Calculated properties

PBEsol on r2SCAN+rVV10 geometries run on perovskite (SrTiO3)_8 containing 1 Sr-site La and 1 Ti-site Ga, single stress-free SQS cell, P1, axes a_pc ≤ b_pc ≤ c_pc (remark: not checked against measurements; its symmetry isn't settled) finished: mean Z*_aa(Ti) = 6.85 e, average Born effective charge of Ti along the b axis = 6.89 e, mean Ti Born charge Z* parallel to the c axis = 6.90 e, mean Z*_aa(Ga) = 4.24 e, average Born effective charge of Ga along the b axis = 4.18 e, mean Ga Born charge Z* parallel to the c axis = 4.18 e
PBEsol on r2SCAN+rVV10 geometries run on Ruddlesden-Popper Sr3Ti2O7 with 1 Ca for Sr in 2 formula units, stress-free, space group P1, the ideal Ruddlesden-Popper cell's axes a ≤ b (remark: not checked against measurements) finished: mean Z*_aa(Ti) = 7.02 e, average Born effective charge of Ti along the b axis = 7.01 e, mean Ti Born charge Z* parallel to the c axis = 5.84 e, mean Z*_aa(O) = -3.05 e, average Born effective charge of O along the b axis = -3.05 e, mean O Born charge Z* parallel to the c axis = -2.82 e
PBEsol on r2SCAN+rVV10 geometries run on perovskite SrTiO3 with 2 Ti replaced by Zr in a supercell of 8 formula units, stress-free SQS, single configuration, sp. gr. Cc, pseudocubic c ≥ b ≥ a (remark: not checked against measurements) finished: mean Z*_aa(Ti) = 6.63 e, average Born effective charge of Ti along the b axis = 6.63 e, mean Ti Born charge Z* parallel to the c axis = 6.07 e, mean Z*_aa(O) = -3.06 e, average Born effective charge of O along the b axis = -3.06 e, mean O Born charge Z* parallel to the c axis = -2.86 e
PBEsol on r2SCAN+rVV10 geometries run on Ca-substituted anatase TiO2 with 2 Ca on the Ti sublattice and 2 vacancies on the O sublattice per 8 f.u., most stable ordering identified (P-1), optimized at zero stress, undistorted anatase axes labeled so that a ≤ b (remark: not checked against measurements; the anatase cell is probably only metastable; the anatase cell is partly reconstructed) finished: mean Z*_aa(Ti) = 4.75 e, average Born effective charge of Ti along the b axis = 4.49 e, mean Ti Born charge Z* parallel to the c axis = 5.03 e, mean Z*_aa(Ca) = 2.84 e, average Born effective charge of Ca along the b axis = 2.20 e, mean Ca Born charge Z* parallel to the c axis = 2.66 e
PBEsol on r2SCAN+rVV10 geometries run on rutile TiO2 supercell of 16 formula units with 1 Ti replaced by Be and another 1 Be added interstitially, zero-stress geometry in C2/m, lowest-energy atomic arrangement found, directions of the perfect rutile cell, taking a ≤ b (remark: not checked against measurements; the rutile cell is partly reconstructed; the rutile cell can't hold a distortion that may lower it) finished: mean Z*_aa(Ti) = 5.83 e, average Born effective charge of Ti along the b axis = 6.20 e, mean Ti Born charge Z* parallel to the c axis = 7.09 e, mean Z*_aa(Be) = 2.28 e, average Born effective charge of Be along the b axis = 1.82 e, mean Be Born charge Z* parallel to the c axis = 2.53 e
PBEsol on r2SCAN+rVV10 geometries run on perovskite SrTiO3 with 4 La for Sr and 4 Al for Ti in 8 formula units, one quasi-random cell, stress-free, space group Cc, pseudocubic axes a ≤ b ≤ c (remark: not checked against measurements) finished: mean Z*_aa(Ti) = 5.98 e, average Born effective charge of Ti along the b axis = 6.15 e, mean Ti Born charge Z* parallel to the c axis = 6.15 e, mean Z*_aa(Al) = 3.38 e, average Born effective charge of Al along the b axis = 3.40 e, mean Al Born charge Z* parallel to the c axis = 3.40 e
PBEsol on r2SCAN+rVV10 geometries run on anatase cell of 8 TiO2 units with 1 Pb and 2 Ta occupying Ti positions, minimum-energy configuration among those examined, symmetry P2, at zero applied stress, ideal anatase axes ordered a ≤ b (remark: not checked against measurements) finished: mean Z*_aa(Ti) = 6.06 e, average Born effective charge of Ti along the b axis = 6.06 e, mean Ti Born charge Z* parallel to the c axis = 5.18 e, mean Z*_aa(Ta) = 7.56 e, average Born effective charge of Ta along the b axis = 7.56 e, mean Ta Born charge Z* parallel to the c axis = 6.90 e
PBEsol on r2SCAN+rVV10 geometries run on rutile TiO2 with 4 interstitial H and 1 Ti vacancy in 16 formula units, zero-stress geometry in C2/m, lowest-energy atomic arrangement found, directions of the perfect rutile cell, taking a ≤ b (remark: not checked against measurements) finished: mean Z*_aa(Ti) = 5.93 e, average Born effective charge of Ti along the b axis = 5.93 e, mean Ti Born charge Z* parallel to the c axis = 7.30 e, mean Z*_aa(O) = -2.88 e, average Born effective charge of O along the b axis = -2.88 e, mean O Born charge Z* parallel to the c axis = -3.52 e
PBEsol on r2SCAN+rVV10 geometries run on Sc-doped rutile TiO2 with 2 Sc replacing Ti and 1 O vacancy per 8 formula units, lowest-energy arrangement considered, (101) film with in-plane lattice parameters fixed to those of MoO2, SG P1, axes as in ideal rutile (remark: not checked against measurements) finished: mean Z*_aa(Ti) = 5.06 e, average Born effective charge of Ti along the b axis = 5.35 e, mean Ti Born charge Z* parallel to the c axis = 6.13 e, mean Z*_aa(Sc) = 3.94 e, average Born effective charge of Sc along the b axis = 4.17 e, mean Sc Born charge Z* parallel to the c axis = 5.02 e
PBEsol on r2SCAN+rVV10 geometries run on rutile TiO2/GeO2 (100) superlattice, alternating 7 and 1 cation planes, zero stress, space group P2/m, ideal rutile axes (remark: not checked against measurements) finished: mean Z*_aa(Ti) = 5.81 e, average Born effective charge of Ti along the b axis = 5.98 e, mean Ti Born charge Z* parallel to the c axis = 7.65 e, mean Z*_aa(Ge) = 6.25 e, average Born effective charge of Ge along the b axis = 5.24 e, mean Ge Born charge Z* parallel to the c axis = 4.48 e
PBEsol on r2SCAN+rVV10 geometries run on rutile TiO2 with 4 Ta for Ti and 1 Ti vacancy in 12 formula units, lowest arrangement found, stress-free, space group Pm, the ideal rutile cell's axes a ≤ b (remark: not checked against measurements; the rutile cell can't hold a distortion that may lower it) finished: mean Z*_aa(Ti) = 5.76 e, average Born effective charge of Ti along the b axis = 5.76 e, mean Ti Born charge Z* parallel to the c axis = 7.03 e, mean Z*_aa(Ta) = 8.00 e, average Born effective charge of Ta along the b axis = 8.00 e, mean Ta Born charge Z* parallel to the c axis = 6.96 e
PBEsol on r2SCAN+rVV10 geometries run on Sr2TiO4 in the Ruddlesden-Popper structure with 2 substitutional Hf on the Ti sublattice per 4-formula-unit cell, lowest arrangement found, stress-free, space group P21/c, the ideal Ruddlesden-Popper cell's axes a ≤ b (remark: not checked against measurements) finished: mean Z*_aa(Ti) = 6.28 e, average Born effective charge of Ti along the b axis = 6.28 e, mean Ti Born charge Z* parallel to the c axis = 5.36 e, mean Z*_aa(O) = -2.75 e, average Born effective charge of O along the b axis = -2.75 e, mean O Born charge Z* parallel to the c axis = -2.64 e
PBEsol on r2SCAN+rVV10 geometries run on 8-formula-unit anatase TiO2 cell containing 1 substitutional Ba_Ti and 2 interstitial H_i, energetically most favorable arrangement found, no external stress, Cm space group, axes of the anatase parent cell with a ≤ b (remark: not checked against measurements) finished: mean Z*_aa(Ti) = 6.07 e, average Born effective charge of Ti along the b axis = 6.10 e, mean Ti Born charge Z* parallel to the c axis = 5.61 e, mean Z*_aa(Ba) = 2.61 e, average Born effective charge of Ba along the b axis = 2.54 e, mean Ba Born charge Z* parallel to the c axis = 3.20 e
PBEsol on r2SCAN+rVV10 geometries run on rutile TiO2 with 2 In for Ti and 2 Sb for Ti in 8 formula units, lowest arrangement found, stress-free, space group C2/m, the ideal rutile cell's axes a ≤ b (remark: not checked against measurements) finished: mean Z*_aa(Ti) = 5.03 e, average Born effective charge of Ti along the b axis = 5.03 e, mean Ti Born charge Z* parallel to the c axis = 7.40 e, mean Z*_aa(In) = 3.88 e, average Born effective charge of In along the b axis = 3.88 e, mean In Born charge Z* parallel to the c axis = 3.58 e
PBEsol on r2SCAN+rVV10 geometries run on anatase cell of 16 TiO2 units with 1 Al and 1 V occupying Ti positions, minimum-energy configuration among those examined, symmetry P1, at zero applied stress, ideal anatase axes ordered a ≤ b (remark: not checked against measurements) finished: mean Z*_aa(Ti) = 6.45 e, average Born effective charge of Ti along the b axis = 6.37 e, mean Ti Born charge Z* parallel to the c axis = 5.68 e, mean Z*_aa(V) = 6.81 e, average Born effective charge of V along the b axis = 6.62 e, mean V Born charge Z* parallel to the c axis = 5.90 e
PBEsol on r2SCAN+rVV10 geometries run on anatase TiO2 with 1 Hf for Ti in 8 formula units, (001) film at +2% biaxial strain, space group P2, the ideal anatase cell's axes a ≤ b (remark: not checked against measurements) finished: mean Z*_aa(Ti) = 6.23 e, average Born effective charge of Ti along the b axis = 6.23 e, mean Ti Born charge Z* parallel to the c axis = 5.66 e, mean Z*_aa(Hf) = 5.83 e, average Born effective charge of Hf along the b axis = 5.83 e, mean Hf Born charge Z* parallel to the c axis = 5.82 e
PBEsol on r2SCAN+rVV10 geometries run on rutile TiO2/SiO2 (100) superlattice, 2 and 1 cation planes in turn, stress-free, space group Pnnm, the ideal rutile cell's axes (remark: not checked against measurements) finished: mean Z*_aa(Ti) = 4.78 e, average Born effective charge of Ti along the b axis = 4.73 e, mean Ti Born charge Z* parallel to the c axis = 7.58 e, mean Z*_aa(Si) = 5.40 e, average Born effective charge of Si along the b axis = 5.24 e, mean Si Born charge Z* parallel to the c axis = 4.20 e
PBEsol on r2SCAN+rVV10 geometries run on rutile modification of TiO2, (101) epilayer on RhO2 with no strain relaxation, P21/c structure, axes of the rutile prototype (remark: not checked against measurements) finished: mean Z*_aa(Ti) = 6.52 e, average Born effective charge of Ti along the b axis = 6.23 e, mean Ti Born charge Z* parallel to the c axis = 7.59 e, mean Z*_aa(O) = -3.26 e, average Born effective charge of O along the b axis = -3.12 e, mean O Born charge Z* parallel to the c axis = -3.79 e
PBEsol on r2SCAN+rVV10 geometries run on anatase cell of 16 TiO2 units with 1 Ca and 2 Ta occupying Ti positions, minimum-energy configuration among those examined, symmetry P1, at zero applied stress, ideal anatase axes ordered a ≤ b (remark: not checked against measurements) finished: mean Z*_aa(Ti) = 6.32 e, average Born effective charge of Ti along the b axis = 6.43 e, mean Ti Born charge Z* parallel to the c axis = 5.51 e, mean Z*_aa(Ca) = 2.69 e, average Born effective charge of Ca along the b axis = 2.75 e, mean Ca Born charge Z* parallel to the c axis = 2.64 e
PBEsol on r2SCAN+rVV10 geometries run on Si-doped rutile TiO2 (1 Si replacing Ti in 8 formula units), stress-free, space group C2/m, the ideal rutile cell's axes a ≤ b (remark: not checked against measurements) finished: mean Z*_aa(Ti) = 5.90 e, average Born effective charge of Ti along the b axis = 5.90 e, mean Ti Born charge Z* parallel to the c axis = 7.21 e, mean Z*_aa(Si) = 4.70 e, average Born effective charge of Si along the b axis = 4.70 e, mean Si Born charge Z* parallel to the c axis = 5.33 e
PBEsol on r2SCAN+rVV10 geometries run on Sr2TiO4 in the Ruddlesden-Popper structure with 2 substitutional Ca on the Sr sublattice per 4-formula-unit cell, lowest arrangement found, stress-free, space group Cm, the ideal Ruddlesden-Popper cell's axes a ≤ b (remark: not checked against measurements; its symmetry isn't settled) finished: mean Z*_aa(Ti) = 6.98 e, average Born effective charge of Ti along the b axis = 7.00 e, mean Ti Born charge Z* parallel to the c axis = 5.18 e, mean Z*_aa(O) = -2.92 e, average Born effective charge of O along the b axis = -2.93 e, mean O Born charge Z* parallel to the c axis = -2.65 e
PBEsol on r2SCAN+rVV10 geometries run on perovskite-type CaTiO3 with 2 La and 1 vacancy, both on the Ca sublattice, per 8 formula units, lowest arrangement found, stress-free, space group Pmm2, pseudocubic axes a ≤ b ≤ c (remark: not checked against measurements) finished: mean Z*_aa(Ti) = 6.45 e, average Born effective charge of Ti along the b axis = 6.84 e, mean Ti Born charge Z* parallel to the c axis = 6.00 e, mean Z*_aa(O) = -3.00 e, average Born effective charge of O along the b axis = -3.14 e, mean O Born charge Z* parallel to the c axis = -2.90 e
PBEsol on r2SCAN+rVV10 geometries run on rutile TiO2 supercell (16 formula units) with 1 Al and 1 P substituting for Ti atoms, lowest-energy configuration found, relaxed to zero stress, space group P1, parent rutile axes with a ≤ b (remark: not checked against measurements; the rutile cell can't hold a distortion that may lower it) finished: mean Z*_aa(Ti) = 5.67 e, average Born effective charge of Ti along the b axis = 5.74 e, mean Ti Born charge Z* parallel to the c axis = 7.03 e, mean Z*_aa(Al) = 3.66 e, average Born effective charge of Al along the b axis = 3.71 e, mean Al Born charge Z* parallel to the c axis = 3.68 e
PBEsol on r2SCAN+rVV10 geometries run on perovskite (SrTiO3)_4 containing 1 Ti-site Zn and 2 Sr-site La, stress-free P1 cell, most stable ordering found, pseudocubic frame with a ≤ b ≤ c (remark: not checked against measurements) finished: mean Z*_aa(Ti) = 6.24 e, average Born effective charge of Ti along the b axis = 6.01 e, mean Ti Born charge Z* parallel to the c axis = 6.02 e, mean Z*_aa(Zn) = 2.74 e, average Born effective charge of Zn along the b axis = 2.78 e, mean Zn Born charge Z* parallel to the c axis = 2.86 e
PBEsol on r2SCAN+rVV10 geometries run on rutile TiO2 supercell (8 formula units) with 1 La and 1 Ta substituting for Ti atoms, lowest-energy configuration found, relaxed to zero stress, space group P1, parent rutile axes with a ≤ b (remark: not checked against measurements; the rutile cell is partly reconstructed) finished: mean Z*_aa(Ti) = 4.87 e, average Born effective charge of Ti along the b axis = 4.94 e, mean Ti Born charge Z* parallel to the c axis = 6.34 e, mean Z*_aa(La) = 4.18 e, average Born effective charge of La along the b axis = 4.30 e, mean La Born charge Z* parallel to the c axis = 5.48 e
PBEsol on r2SCAN+rVV10 geometries run on perovskite SrTiO3 with 4 Sr replaced by Ca in a supercell of 8 formula units, one special quasirandom structure, (001) film biaxially strained by +3%, Pm phase, pseudocubic a ≤ b (remark: not checked against measurements; for one orientation of the dopants) finished: mean Z*_aa(Ti) = 5.25 e, average Born effective charge of Ti along the b axis = 5.63 e, mean Ti Born charge Z* parallel to the c axis = 6.58 e, mean Z*_aa(O) = -2.61 e, average Born effective charge of O along the b axis = -2.74 e, mean O Born charge Z* parallel to the c axis = -3.02 e
PBEsol on r2SCAN+rVV10 geometries run on layered perovskite Sr3Ti2O7 (Ruddlesden-Popper) with 2 La in place of Sr and 2 Sc in place of Ti for every 2 formula units, lowest arrangement found, stress-free, space group P-1, the ideal Ruddlesden-Popper cell's axes a ≤ b (remark: not checked against measurements) finished: mean Z*_aa(Ti) = 5.93 e, average Born effective charge of Ti along the b axis = 5.95 e, mean Ti Born charge Z* parallel to the c axis = 5.43 e, mean Z*_aa(Sc) = 4.81 e, average Born effective charge of Sc along the b axis = 4.83 e, mean Sc Born charge Z* parallel to the c axis = 4.38 e
PBEsol on r2SCAN+rVV10 geometries run on anatase cell of 16 TiO2 units with 1 Ga and 1 P occupying Ti positions, minimum-energy configuration among those examined, symmetry P1, at zero applied stress, ideal anatase axes ordered a ≤ b (remark: not checked against measurements) finished: mean Z*_aa(Ti) = 6.63 e, average Born effective charge of Ti along the b axis = 5.99 e, mean Ti Born charge Z* parallel to the c axis = 5.37 e, mean Z*_aa(Ga) = 2.93 e, average Born effective charge of Ga along the b axis = 4.15 e, mean Ga Born charge Z* parallel to the c axis = 3.92 e
PBEsol on r2SCAN+rVV10 geometries run on Sc-doped rutile TiO2 with 2 Sc replacing Ti and 1 O vacancy per 8 formula units, (110) film commensurately strained to a SnO2 substrate, minimum-energy configuration among those examined, Cm symmetry, ideal rutile axes ordered a ≤ b (remark: not checked against measurements; for one orientation of the dopants) finished: mean Z*_aa(Ti) = 5.21 e, average Born effective charge of Ti along the b axis = 5.21 e, mean Ti Born charge Z* parallel to the c axis = 6.09 e, mean Z*_aa(Sc) = 4.33 e, average Born effective charge of Sc along the b axis = 4.31 e, mean Sc Born charge Z* parallel to the c axis = 4.77 e
PBEsol on r2SCAN+rVV10 geometries run on Ruddlesden-Popper Sr2TiO4 with 1 Sn for Ti in 4 formula units, stress-free, space group P4/m, the ideal Ruddlesden-Popper cell's axes a ≤ b (remark: not checked against measurements) finished: mean Z*_aa(Ti) = 6.58 e, average Born effective charge of Ti along the b axis = 6.58 e, mean Ti Born charge Z* parallel to the c axis = 5.18 e, mean Z*_aa(O) = -2.73 e, average Born effective charge of O along the b axis = -2.73 e, mean O Born charge Z* parallel to the c axis = -2.57 e
PBEsol on r2SCAN+rVV10 geometries run on a (100) superlattice of rutile TiO2 and SnO2, 3 and 3 cation planes in turn, stress-free, space group P2, the ideal rutile cell's axes (remark: not checked against measurements) finished: mean Z*_aa(Ti) = 4.68 e, average Born effective charge of Ti along the b axis = 5.95 e, mean Ti Born charge Z* parallel to the c axis = 6.73 e, mean Z*_aa(Sn) = 5.11 e, average Born effective charge of Sn along the b axis = 4.35 e, mean Sn Born charge Z* parallel to the c axis = 4.40 e
PBEsol on r2SCAN+rVV10 geometries run on rutile TiO2/GeO2 (101) superlattice, alternating 1 and 1 cation planes, zero stress, space group P21/c, ideal rutile axes (remark: not checked against measurements) finished: mean Z*_aa(Ti) = 6.18 e, average Born effective charge of Ti along the b axis = 6.23 e, mean Ti Born charge Z* parallel to the c axis = 6.53 e, mean Z*_aa(Ge) = 4.28 e, average Born effective charge of Ge along the b axis = 4.25 e, mean Ge Born charge Z* parallel to the c axis = 5.38 e